DFT results

formula & symmetry & case & functional & result \\
\hline
orthorhombic SrBaO4 & Cmmm & -0.5% biaxial strain in the (100) plane & r²SCAN+D4 & atomic volume 15.1 A^3/atom \\
monoclinic MgSiO3 & P2_1/m & - & HSE06+D3 & average Si-site bond length (4 nearest neighbors) 1.641 Å \\